We ran r2SCAN+rVV10 on aniline adsorbed on bare zinc-blende ZnS(110) (adsorbed as the whole molecule, 0.82 per square nanometre) and found that its shortest bond from adsorbate N to surface Zn is 2.17 Å, its length of the shortest N-H···S H-bond, measured from the adsorbate H atom to the acceptor is 2.51 Å, its largest change in carbon-nitrogen bond length on adsorption is 0.041 Å, its largest change in nitrogen-hydrogen bond length on adsorption is 0.015 Å and its largest change in C–C bond distance upon adsorption is -0.011 Å.